When a C atom (bonded to 3 H and Al; one of 2 alike) of intact adsorbed AlMe2(OiPr) on HfO2(001) (monoclinic, clean surface) (adsorption density 0.95 nm⁻²) is calculated with PBEsol ΔSCF on r²SCAN+rVV10 geometries (remark: not checked against measurements; the surface is metastable, as it has a lower form; at best metastable, as a reacted form is lower; a bond of the surface opens), the ΔEB(C 1s) relative to gaseous Me2AlOiPr (reference C bound to 3 H and Al) is -1.07 eV.

When a complex of C substituting for O and Ga substituting for Al in α-Al2O3 (charge +2, atom: C with 2 O at 1.52 to 1.56 Å, 1 Ga at 1.98 Å and 2 Al at 2.05 to 2.13 Å, part of the defect) is calculated with r²SCAN ΔSCF (remark: such values missed their lab check; less sure, as charge may have moved towards the hole), the ΔEB(C 1s) relative to C_Al (q = +1) is -4.80 eV and the final-state contribution to the C 1s core-level shift relative to C on the Al site in charge state +1 is -0.56 eV.

When Cu substituting for Si in 4H-SiC (4H polytype, charge -3, on the Si site with 4 C at 1.89 to 1.90 Å, atom: C with 3 Si at 1.80 Å and 1 Cu at 2.04 Å, 2.0 Å from the defect) is calculated with r²SCAN ΔSCF (remark: such values missed their lab check), the ΔEB(C 1s) relative to the same site in the perfect lattice is -2.41 eV, the C 1s binding energy minus its site-averaged value in the defect-free lattice is -2.38 eV, the initial-state C 1s binding-energy shift with respect to the corresponding site in the pristine crystal is -2.31 eV and the final-state relaxation contribution to the C 1s BE shift from the perfect-lattice value at the same site is -0.10 eV.

We ran PBEsol ΔSCF on r²SCAN+rVV10 geometries on a C atom (bonded to 3 H and N; C-N 1.50 Å) of intact adsorbed Hf(NEtMe)4 on dehydrated amorphous SiO2 with strained, exposed Si sites and 1.4 free OH/nm² (adsorption density 0.69 nm⁻²) (remark: not checked against measurements; one small patch, and a learned potential made the glass; the surface is metastable, as it has a lower form; at best metastable, as a reacted form is lower) and found that its core-level shift of C 1s, referenced to C bonded to 3 H and N in isolated Hf(NEtMe)4, mean of 4 such atoms is 0.77 eV.

We ran r²SCAN ΔSCF on r²SCAN+rVV10 geometries on a C atom (in CH3; bonded to 3 H, and to Si of the surface) of reacted AlMe2(OiPr) (split into C4H10AlClO (with Cl from the slab, with no bond to the surface) and CH3 (on Si)) on Cl-terminated Si(100)-(2×1) (one Cl per dimer atom) (adsorption density 0.85 nm⁻²) (remark: not checked against measurements; other products may be lower) and found that its ΔEB(C 1s) relative to gaseous Me2AlOiPr (reference C bound to 3 H and Al) is -0.25 eV.

We ran PBEsol ΔSCF on r²SCAN+rVV10 geometries on a C atom (bonded to H and 2 C) of intact adsorbed hexafluoroacetylacetone (enol) on TiN(111), with a full layer of NH in the places of the next N (coverage 1.08 per nm²) (remark: not checked against measurements; an idealized termination; a bond of the surface opens) and found that its core-level C 1s binding-energy shift (relative to C bonded to H and 2 C in gaseous Hhfac, after adding the adsorbate-free surface's work function) is -4.33 eV.

When a C atom (in C12H33HfN4, which has no bond to the surface; bonded to 3 H and N; C-N 1.45 Å; one of 3 alike) of reacted Hf(NEtMe)4 (turned into C12H33HfN4 (with H from the slab, with no bond to the surface)) on Ru(0001), with a full layer of H in fcc hollows (coverage 0.63 per nm²) is calculated with RPBE ΔSCF on r²SCAN+rVV10 geometries (remark: not checked against measurements; other products may be lower; the hole is probably overscreened in this small cell; a charge-transfer final state, so the main line may lie higher), the core-level C 1s binding-energy shift (relative to C bonded to 3 H and N in gaseous Hf(NEtMe)4, a mean over 4 such atoms, after adding the adsorbate-free surface's work function) is 1.12 eV.